DFT results

crystal & space group & case & functional & surface energy γ [J m⁻²] \\
\hline
ZnGePAs(11$\bar{2}$0) surface & R3m & 8.0 Å thick layer & PBE & 0.44 \\